Calculated properties

TASK predicts that oxygen-vacancy–nitrogen complex near the interface of an amorphous HfO2 film on amorphous In2O3 (2.4 Å into the amorphous In2O3 from interface 1) (remark: one site in one model; a metastable level in HSE06; the glass itself may hold the carrier; includes a wider rearrangement of the stack; the same calculation in HSE06 missed its lab check) has a thermodynamic transition level ε(+4/+3) relative to the valence band maximum of amorphous In2O3 of 1.37 eV, a thermodynamic transition level ε(+3/+2) relative to the valence band maximum of amorphous In2O3 of 0.98 eV, a thermodynamic transition level ε(+2/+1) relative to the valence band maximum of amorphous In2O3 of 1.42 eV, a thermodynamic transition level ε(+1/0) relative to the valence band maximum of amorphous In2O3 of 1.06 eV and a thermodynamic transition level ε(0/-1) relative to the valence band maximum of amorphous In2O3 of 1.29 eV.